Calculated properties

Q: What does DFT-r2SCAN give for PrB₂O₄Cl in P1̄?
A: The rms vibrational amplitude of praseodymium along a single axis at T = 298 K is 0.076 Å, the rms vibrational amplitude of boron along a single axis at T = 298 K is 0.082 Å, the rms vibrational amplitude of oxygen along a single axis at T = 298 K is 0.094 Å and the rms vibrational amplitude of chlorine along a single axis at T = 298 K is 0.117 Å.